Task: estimate the optB88-vdW result for BaSrBiTaO6 (space group R3).
Answer: ΔH_mix relative to Ba2BiTaO6 (R-3) and Sr2BiTaO6 (R-3) 5.958 meV atom⁻¹